Task: estimate the DFT-r2SCAN result for GaAl3P3Bi [R3m].
Answer: volume 23 Å³/atom

Q: What does DFT-HSE06 give for a neutral O-site vacancy (site 1 of 7) in Ba2Zr6O13 [C2/m] (42 atoms per supercell, pure elements as reference) (remark: doubtful: it includes the strain energy of another functional's geometry)?
A: The defect formation energy is 5.9 eV.